Calculated properties

## GaAl3N3As (space group Cm)
r²SCAN results
remark: without LO-TO splitting
highest-frequency Γ mode without LO–TO splitting: 650 1/cm

## triclinic Al$_4$Te$_4$BrClI$_2$ (space group P1)
MACE-MPA-0+D3(BJ) (machine-learned potential) results
remark: without LO-TO splitting
highest-frequency Γ mode without LO–TO splitting: 478 1/cm

## tetragonal ordered Sn$_{0.25}$Si$_{0.75}$ (space group P$\bar{4}$m2), under 1 GPa pressure
r²SCAN results
remark: without LO-TO splitting
highest-frequency Γ mode without LO–TO splitting: 466 1/cm

## rhombohedral In$_3$Ga$_2$As$_4$Sb (space group R3m), (0001) in-plane biaxial strain of +2%, no out-of-plane cell relaxation
MACE-MPA-0 (machine-learned potential) results
remark: without LO-TO splitting
highest-frequency Γ mode without LO–TO splitting: 225 1/cm

## trigonal InGa$_2$N$_3$ (space group P3m1)
PBEsol results
remark: without LO-TO splitting
highest-frequency Γ mode without LO–TO splitting: 708 1/cm

## Zr2TaSiC4 (space group P3m1), -1.5% biaxial strain in the (11-20) plane
PBEsol results
remark: without LO-TO splitting
highest-frequency Γ mode without LO–TO splitting: 767 1/cm

## 4H-Ge (space group P63/mmc), -0.8% uniaxial strain along [11-20]
Tersoff (force field) results
remark: without LO-TO splitting
highest-frequency Γ mode without LO–TO splitting: 335 1/cm
measured: unstrained Ge (diamond, Fd-3m): highest zone-centre phonon = 300.7 cm⁻¹ (single crystal, 298 K, Raman scattering)

## half-Heusler NbIrSn
HSE06 results
remark: without LO-TO splitting
highest-frequency Γ mode without LO–TO splitting: 200 1/cm

## tetragonal zirconium diselenide (space group I$\bar{4}$2d)
PBEsol results
remark: without LO-TO splitting
highest-frequency Γ mode without LO–TO splitting: 269 1/cm

## tetragonal ordered Mg$_{0.5}$Hg$_{0.5}$Se (space group P$\bar{4}$m2)
PBEsol results
remark: without LO-TO splitting
highest-frequency Γ mode without LO–TO splitting: 278 1/cm

## BaZrF6 (space group Cmme)
HSE06 results
remark: without LO-TO splitting
highest-frequency Γ mode without LO–TO splitting: 558 1/cm

## triclinic Si$_3$GeTe$_4$I$_4$ (space group P1), biaxially strained by -2.25% in the (010) plane
r2SCAN+D3(BJ) results
remark: without LO-TO splitting
highest-frequency Γ mode without LO–TO splitting: 489 1/cm

## tetragonal lithium aluminate (space group I$\bar{4}$2d)
r²SCAN results
remark: without LO-TO splitting
highest-frequency Γ mode without LO–TO splitting: 773 1/cm

## rhombohedral lanthanum aluminate (space group R$\bar{3}$c), uniaxial strain ε = -1.2% along [1$\bar{1}$00]
PBEsol results
remark: without LO-TO splitting
highest-frequency Γ mode without LO–TO splitting: 756 1/cm

## Sr2AlNbO6 (space group Fm-3m), +1.6% uniaxial strain along [110], other dimensions held
PBEsol results
remark: without LO-TO splitting
highest-frequency Γ mode without LO–TO splitting: 821 1/cm

## orthorhombic lanthanum yttrium oxide
r²SCAN results
remark: without LO-TO splitting
highest-frequency Γ mode without LO–TO splitting: 608 1/cm